Q: What does PBE+D3 give for a neutral gallium-on-aluminum antisite in AlGa₂As₃ (Imm2, #44) (30-atom cell, from the pure elements) (remark: doubtful: it includes the strain energy of another functional's geometry)?
A: The formation energy is 0.27 eV.

Task: estimate the r2SCAN meta-GGA result for a neutral Bi interstitial in Laves phase CsBi2 (Fd-3m) (24-atom cell, Cs-rich) (remark: doubtful).
Answer: formation energy 2.80 eV

Q: What does DFT (PBE) give for a neutral vacant tungsten site (next to 3 S and 3 Se) in W₂SSe₃ (P3m1, #156) (24-atom cell, from the pure elements) (remark: doubtful: it includes the strain energy of another functional's geometry)?
A: The formation energy is 5.02 eV.

Task: estimate the DFT (PBE) result for a neutral O vacancy (site 1 of 4) in CsLiH4SO5 (Cm) (24-atom cell, from the pure elements).
Answer: formation energy 3.56 eV

Q: What does PET-OMat-S (machine-learned potential) give for a neutral Al vacancy (4-fold site) in SrAl4 (I4/mmm) (25-atom cell, Sr-rich)?
A: The formation energy is 0.71 eV.

Q: What does DFT (PBE) give for a neutral N interstitial in nitratine (NaNO3) (R-3c) (30-atom cell, from the pure elements)?
A: The formation energy is 2.35 eV.

Task: estimate the DFT (PBEsol) result for a neutral calcium-on-barium antisite in cubic double perovskite OsCaBa₂O₆ (30-atom cell, from the pure elements) (remark: doubtful: it includes the strain energy of another functional's geometry).
Answer: formation energy 0.94 eV

Task: estimate the PET-OMAD-S (machine-learned potential) result for a neutral Nb interstitial in NbPt2Si3 (Pmc21) (24-atom cell, from the pure elements).
Answer: formation energy 2.72 eV

Task: estimate the MACE-MPA-0+D3(BJ) (machine-learned potential) result for a neutral N vacancy (site 2 of 5) in Ga6N5P (Cm) (24-atom cell, from the pure elements).
Answer: formation energy 2.75 eV

Task: estimate the DFT (PBE) result for a neutral Se-on-S antisite in a sheet of TaNbS2Se2 (36-atom cell, from the pure elements) (remark: doubtful: it includes the strain energy of another functional's geometry).
Answer: formation energy 0.37 eV

Task: estimate the PBE+D3 result for a neutral Te vacancy in TeO2 (P43212) (24-atom cell, Te-rich).
Answer: formation energy 6.40 eV

Q: What does DFT (PBE) give for neutral interstitial tungsten in MoWC (P3m1, #156) (27-atom cell, from the pure elements) (remark: doubtful: it includes the strain energy of another functional's geometry)?
A: The formation energy is 7.62 eV.

Q: What does PET-OMat-S (machine-learned potential) give for a neutral platinum-on-iron antisite in NiPt₂Fe (P4/mmm, #123) (32-atom cell, from the pure elements)?
A: The formation energy is 0.71 eV.

Q: What does PET-OMat-S (machine-learned potential) give for a neutral vacant nitrogen site (next to 1 Ge and 2 Hf) in Hf₃Ge₃N₈ (R3, #146) (28-atom cell, from the pure elements)?
A: The formation energy is 2.52 eV.

Q: What does DFT (PBEsol) give for a neutral interstitial hydrogen atom in NbTaO₅ (Pm, #6) (28-atom cell, from the pure elements) (remark: doubtful: it includes the strain energy of another functional's geometry)?
A: The formation energy is 2.31 eV.

Q: What does DFT (PBEsol) give for a neutral vacant indium site (site 3 of 3) in In₃BiO₆ (R3, #146) (30-atom cell, from the pure elements)?
A: The formation energy is 5.18 eV.

Task: estimate the PW91 result for a neutral interstitial hydrogen atom in ilmenite-type magnesium metagermanate (R3̄, #148) (40-atom cell, from the pure elements) (remark: doubtful: it includes the strain energy of another functional's geometry).
Answer: formation energy 2.51 eV

Q: What does DFT (PBEsol) give for a neutral N vacancy (site 3 of 4) in SnGe2Si3N8 (C2) (28-atom cell, from the pure elements)?
A: The formation energy is 2.01 eV.

Q: What does DFT (PBE) give for a neutral vacant oxygen site in BCT-zinc oxide (32-atom cell, Zn-rich)?
A: The formation energy is 0.88 eV.

Q: What does DFT (PBE) give for neutral interstitial nitrogen in Nb₂TaN₃ (P6̄m2, #187) (24-atom cell, from the pure elements) (remark: doubtful: it includes the strain energy of another functional's geometry)?
A: The formation energy is 5.37 eV.

Task: estimate the MACE-MPA-0 (machine-learned potential) result for a neutral vanadium-on-tungsten antisite in VWS₄ (P6̄m2, #187) (24-atom cell, from the pure elements) (remark: doubtful: it includes the strain energy of another functional's geometry).
Answer: formation energy -0.16 eV

Q: What does DFT (PBEsol) give for a neutral vacant aluminum site (site 1 of 4) in Al₂GaN₃ (P3m1, #156) (48-atom cell, from the pure elements) (remark: doubtful: it includes the strain energy of another functional's geometry)?
A: The formation energy is 9.13 eV.

Q: What does PBE+D4 give for a neutral interstitial oxygen atom in beta-indium monoselenide (P6₃/mmc, #194) (under -4.5% of biaxial strain in the (0001) plane, 32-atom cell, In-rich) (remark: doubtful: it includes the strain energy of another functional's geometry)?
A: The formation energy is -0.27 eV.

Task: estimate the PET-OMat-S (machine-learned potential) result for a neutral vacant arsenic site in ZnBaAsF (P4/nmm, #129) (32-atom cell, from the pure elements).
Answer: formation energy 2.24 eV

Task: estimate the DFT-LDA result for a neutral vacant oxygen site in cuprous oxide (P4₂/nnm, #134) (under +0.8% of biaxial strain in the (001) plane, 24-atom cell, Cu-rich) (remark: doubtful: it includes the strain energy of another functional's geometry).
Answer: formation energy 1.32 eV

Q: What does DFT (PBEsol) give for a neutral vacant bismuth site (site 2 of 2) in TiBi₂PbO₆ (R3, #146) (30-atom cell, from the pure elements)?
A: The formation energy is 3.68 eV.

Task: estimate the DFT-LDA result for neutral interstitial phosphorus in CuZrSiP (P4/nmm, #129) (32-atom cell, from the pure elements) (remark: doubtful: it includes the strain energy of another functional's geometry).
Answer: formation energy 3.19 eV

Q: What does DFT (PBEsol) give for a neutral vacant nitrogen site (next to 4 Hf and 2 Ti) in TiHfN₂ (P4/mmm, #123) (32-atom cell, from the pure elements)?
A: The formation energy is 3.66 eV.

Task: estimate the DFT (PBEsol) result for a neutral germanium-on-silicon antisite in Ge₃Si (R3̄m, #166) (32-atom cell, Si-rich).
Answer: formation energy -0.05 eV

Q: What does r2SCAN+D3(BJ) give for a neutral vacant vanadium site in VMoS₄ (P6̄m2, #187) (24-atom cell, from the pure elements) (remark: doubtful: it includes the strain energy of another functional's geometry)?
A: The formation energy is 5.98 eV.

Q: What does PET-OMat-S (machine-learned potential) give for a neutral vacant indium site in GaIn₂Cu₃Se₆ (P4̄m2, #115) (24-atom cell, from the pure elements)?
A: The formation energy is 2.57 eV.

Task: estimate the SevenNet-0 (machine-learned potential) result for a neutral vacant oxygen site (next to 4 Sn) in SnMgO₂ (P2₁/m, #11) (32-atom cell, from the pure elements) (remark: doubtful: it includes the strain energy of another functional's geometry).
Answer: formation energy 3.70 eV